First-principles data

According to HSE06 with spin-orbit coupling where it matters, averaged at 300 K, over all directions, rhombohedral InHoS2 (R-3m, No. 166) (remark: without spin-orbit coupling) has a mean hole mass in HSE06 of 0.30 mₑ.